Simulation summary

Within DFT (PBE), ordered Hf0.5Ti0.5N (space group No. 12) (+0.8% (001) biaxial strain) is found to have a density of states N(E) averaged over approximately E_F ± 0.2 eV of 0.425 states/eV per atom, a strain energy per atom of 2.234 meV/atom and a mean in-plane normal stress in the tension-positive convention of 4.168 GPa.
Within DFT (PBE), CdF2 (space group Pbcn) is found to have an ε_s of 8.3. Measurements on CdF2 (Fm-3m) find a static permittivity of 8.33 (300 K, 100 kHz to 10 MHz).
Within r2SCAN meta-GGA, Ga2NSb (space group No. 115) is found to have a mean atomic volume of 18.9 Å^3/atom.
NiPtFe6 (space group No. 123) was studied in DFT (PBEsol), where its lowest optical-branch frequency at the BZ center (negative for an imaginary mode) equals 127.5 1/cm.
Within r2SCAN meta-GGA, Al10MoNb (space group No. 148) is found to have a mean atomic volume of 15.5 Å^3/atom.
Ba2AsTaO6 (space group No. 225) was studied in PW91, where its calculated smallest direct gap equals 2.470 eV.
Within r2SCAN meta-GGA, Sc2LaAlO6 (space group R3) is found to have a calculated density of 5.063 g cm⁻³, a mean distance to the closest neighbouring atom of 2.000 Å, a lattice constant a of 5.444 Å, a c-axis lattice parameter of 13.49 Å and a mean bond length between the La site and its 6 nearest neighbours of 2.557 Å.
Within DFT (PBE), GeTe (space group P-6m2) is found to have a calculated density of 6.065 g cm⁻³, a mean distance to the closest neighbouring atom of 3.037 Å, a lattice constant a of 4.019 Å, a c-axis lattice parameter of 3.919 Å and a mean bond length between the Ge site and its 6 nearest neighbours of 3.037 Å. When GeTe (R3m) is measured, the density is 6.2 g/cm³.
Within optB88-vdW, V2Ta2CN3 (space group No. 156) (with the lattice vectors of Ta2Nb2CN3) is found to have a density of states N(E) averaged over approximately E_F ± 0.2 eV of 0.470 states/eV per atom.
BiSbTe (space group No. 156) (+4.5% uniaxial deformation along [1-100]) was studied in PET-MAD-S 1.6 (machine-learned potential), where its strain energy per atom equals 6.066 meV/atom and its uniaxial stress (tension positive) equals 1.368 GPa.
Within RPBE, B2 RuAl is found to have an E_f of -0.62 eV/atom. In the lab, it shows a formation enthalpy of -120 kJ/mol, or -0.64 eV/atom.
Within rSCAN, MoSTe (space group No. 164) (remark: doubtful: the gap is so narrow that the bands may be crossed or inverted) is found to have a calculated smallest direct gap of 1.450 eV.
A 2D slab of ordered HfTe1.5S1.5 was studied in DFT-LDA, where its density of states N(E) averaged over approximately E_F ± 0.2 eV equals 0.232 states/eV per atom.
B1 HfN (+0.5% (001) biaxial strain) was studied in DFT-LDA, where its density of states N(E) averaged over approximately E_F ± 0.2 eV equals 0.296 states/eV per atom, its ⟨v_F⟩ equals 11.10 10⁵ m/s, its strain energy per atom equals 1.250 meV/atom and its mean in-plane normal stress in the tension-positive convention equals 3.723 GPa.
Within PBE+D3(BJ), chalcopyrite AlCuS2 is found to have a hole effective mass m_h* harmonically averaged over directions of 0.699 mₑ. When it is measured, the hole mass is 1.1 m_e (single crystal, heavy holes, topmost valence band V1, from exciton translation mass 1.0-1.3, exciton reflectivity analysis).
Within DFT-LDA, Ti3NbC4 (space group No. 47) (remark: doubtful: the k-mesh, or the interpolation on it, may be too coarse) is found to have a density of states N(E) averaged over approximately E_F ± 0.2 eV of 0.248 states/eV per atom.
Within DFT (PBEsol), antifluorite Li2O (+1.6% (111) biaxial strain) is found to have a lattice constant a of 4.622 Å, a calculated density of 2.011 g cm⁻³, a mean distance to the closest neighbouring atom of 1.970 Å, a shortest O nearest-neighbour distance of 1.970 Å, a longest O bond length in the first coordination shell of 2.011 Å and a strain perpendicular to the (111) plane of -0.864 %. In experiments on unstrained Li2O (Fm-3m), the density is 2013 kg/m³ (298 K). In experiments on unstrained Li2O (fluorite, Fm-3m), a = 4.62 Å (X-ray diffraction).
Within PBE+D3(BJ), Ga3SeS2 (space group No. 12) (+0.8% (010) biaxial strain) is found to have a mean atomic volume of 22.9 Å^3/atom.
Within PET-OMat-S (machine-learned potential), Pt2SnS6 (space group No. 164) (remark: doubtful: it includes the strain energy of another functional's geometry) is found to have an E_f of -0.35 eV/atom.
Within HSE06@PBE, ordered Ge0.25Si0.75 (space group No. 6) (-3% (001) biaxial strain) is found to have a calculated band gap of 0.64 eV.
Within r2SCAN meta-GGA, Ru2Ir2Cu3Al7 (space group P4mm) is found to have a density of states N(E) averaged over approximately E_F ± 0.4 eV of 0.252 states/eV per atom.
MgAg2SiS4 (space group Aem2) was studied in DFT (PBEsol), where its calculated density equals 3.902 g cm⁻³, its mean distance to the closest neighbouring atom equals 2.260 Å, its lattice constant a equals 7.904 Å, its cell length b equals 7.961 Å and its c-axis lattice parameter equals 10.72 Å.
PbTiSr2O6 (space group No. 123) was studied in SevenNet-l3i5 (machine-learned potential), where its Voigt–Reuss–Hill shear modulus equals 73.83 GPa, its VRH Young's modulus equals 187.2 GPa, its single-crystal elastic constant C11 equals 238.5 GPa, its single-crystal elastic constant C12 equals 101.0 GPa, its single-crystal elastic constant C13 equals 72.79 GPa and its single-crystal elastic constant C33 equals 239.2 GPa.
Within DFT-LDA, Ga2SiTe (space group No. 156) (-1% (0001) biaxial strain) is found to have a mean atomic volume of 24.7 Å^3/atom.